DFT results

PET-OMat-S (machine-learned potential) run on Pb3SrTe4 in Cmmm finished: G_Hill = 18.99 GPa, aggregate Young's modulus Y (VRH) = 48.47 GPa, VRH Poisson's ratio = 0.276, longitudinal acoustic velocity (polycrystalline average) = 2.963 km/s, polycrystalline shear wave velocity = 1.647 km/s, θ_D from the mean sound velocity = 165.2 K
r²SCAN run on Ba2O3Sr in P-3m1 finished: hole effective mass m_h* harmonically averaged over directions = 1.623 m_0, G_Hill = 42.71 GPa, aggregate Young's modulus Y (VRH) = 108.9 GPa, C11 = 134.2 GPa, C12 = 51.40 GPa
r²SCAN run on B2CS in I-42d finished: total (electronic + ionic) dielectric constant = 9
r²SCAN run on In2Al2SbAs3 in Cm finished: mean atomic volume = 27 Å³/atom
GGA-PBEsol run on BrClH2O2Rb4 in Pm (remark: doubtful) finished: hole effective mass m_h* harmonically averaged over directions = 9.280 m_0
r²SCAN run on Al2GaP2Sb in Imm2 (remark: without LO-TO splitting) finished: highest phonon wavenumber at q = 0 (without LO–TO splitting) = 416 cm^-1
HSE run on Ni2PdRuSi8 in P4/mmm finished: formation energy per atom = -0.4 eV per atom
GGA-PBEsol run on CuLa2Si in Fm-3m finished: computed band gap E_g = 0.0 eV